crystal & case & method & remark & theoretical electronic gap between occupied and empty levels [eV] \\
\hline
purpurite (MnPO4) & Ti incorporated on the Mn sublattice (Ti_Mn), 25% Ti-doped & WC & not the ground state & 0.000 \\